SmTl9Te6 (I4/m), neutral vacancy on the Tl sublattice, Wyckoff 2a, (x, y, z) = (0, 0, 0), Tl-rich chemical potentials by r²SCAN+rVV10 → unrelaxed defect formation energy 0.95 eV
Ga4CuPdSr2 (Amm2), (0 0 1) slab, top layer Sr, then 2 Ga and Pd and, on the other side, top layer Sr, then 2 Ga by r2SCAN → average surface energy of the two slab faces 0.72 J/m2, azimuthally averaged mean surface stress (tensile > 0) 0.4 N/m
MgSrSi (Pnma), native Mg interstitial, growth conditions most conducive to defect formation by r²SCAN with HSE06 band edges (remark: further charges may be stable) → charge-state +2 formation energy (E_F at the VB maximum) 2.05 eV, charge-state +1 formation energy (E_F at the VB maximum) 2.37 eV, charge-state 0 formation energy (E_F at the VB maximum) 2.72 eV
Cu2MgSiSeS3 (Cm), (001) surface, ending in half a plane of Cu over SeS, from the bulk band edges by r2SCAN → ionization potential (IP) 4.99 eV
Mg2CoIr5B2 (P4/mbm), (100) surface, ending in Mg over Ir by r2SCAN → work function 4.60 eV
Cu6SnWSe8 (F-43m), Sn on Cu's site, in the growth that favours it most by r²SCAN with HSE06 band edges (remark: further charges may be stable) → charge-state +2 formation energy (E_F at the VB maximum) 0.88 eV, charge-state +1 formation energy (E_F at the VB maximum) 0.65 eV, charge-state 0 formation energy (E_F at the VB maximum) 1.69 eV
TiCaTeO6 (P312), Li incorporated on the Ca sublattice by r²SCAN with HSE06 band edges → zero-phonon transition energy for electron capture by the q = 0 defect 3.21 eV, Franck–Condon shift for electron capture at charge 0 1.31 eV, mean phonon energy E_ph for capture of an electron by the 0 charge state 59 meV, Huang–Rhys factor (lower bound) for electron capture in the 0 charge state 22.2, classical barrier for nonradiative electron capture in the 0 charge state 0.69 eV, vertical emission energy for radiative electron capture by the 0 state 1.90 eV
Mg2SrS3 (P-3m1), Mg-on-Sr antisite by r²SCAN with HSE06 band edges → luminescence band width at 300 K for capture of an electron by the defect with charge +1 0.59 eV
Ge2SeS (Pmc21), F incorporated on the S sublattice, growth conditions most conducive to defect formation by r²SCAN+rVV10 with HSE06 band edges → charge-state +1 formation energy (E_F at the VB maximum) 0.57 eV, charge-state 0 formation energy (E_F at the VB maximum) 1.63 eV, charge-state -1 formation energy (E_F at the VB maximum) 2.25 eV
Ho2Si4CN6 (P21/c), N on C's site by r²SCAN with HSE06 band edges (remark: 4f levels left out) → (+1/-1) level relative to the valence band maximum 3.88 eV, (+1/-1) level's depth below the conduction band minimum 0.54 eV
HfO2, H migration by the interstitial mechanism, monoclinic, charge +1 by r2SCAN (remark: this method missed its lab check) → migration energy barrier E_m within the (1 0 0) plane 0.53 eV
ZnSiAsP (Cc), Mn on Zn's site by r²SCAN with HSE06 band edges (remark: further charges may be stable) → number of unpaired electrons (q = 0) 5